Calculated properties

According to r2SCAN+D3(BJ)-ATM, orthorhombic Cs2CdSe2 (Ibam, No. 72) has an effective mass of electrons of 0.28 m_e.